Computed values

Zr4TiCrN6 [P3m1] | r2SCAN meta-GGA | density of states within about 0.4 eV of the Fermi energy 0.301 states/eV per atom | near-E_F spin polarization -11.06 % | maximum local spin moment 2.378 μ_B
Li3Si [Immm, No. 71] | DFT-LDA | density of states within about 0.4 eV of the Fermi energy 0.319 states/eV per atom
(010)-oriented Ge3SSeTe surface [Cm, No. 8], 7.9 Å film | r²SCAN+rVV10 | E_vac − E_VBM 5.0 eV
MnSc3C3 [Cmcm, No. 63] | DFT (PBEsol) (remark: without LO-TO splitting) | highest phonon wavenumber at q = 0 (without LO–TO splitting) 816 cm^-1
Sc3ZrSn2N2 [P3m1], neutral Sn vacancy (next to 3 Sc, 6 Sn and 3 Zr), 32-atom cell | r2SCAN meta-GGA | mean outward relaxation of the nearest neighbours around the defect -0.006 angstrom | largest displacement of a host atom 0.081 angstrom
2H-AlCuO2, Ru replacing Al, 5.56% Ru | HSE06 hybrid DFT (remark: doubtful) | calculated maximum gap around the Fermi energy 2.292 eV
Cs2SnBr4I2 [I4/mmm], (100) surface, 11.9 Å film | vdW-DF3-opt1 (remark: doubtful: it includes the strain energy of another functional's geometry) | γ_surf 0.2 J/m2
(11-20)-oriented BiSc2S surface [R-3m, No. 166], 7.6 Å film | r2SCAN meta-GGA | electron work function 3.8 eV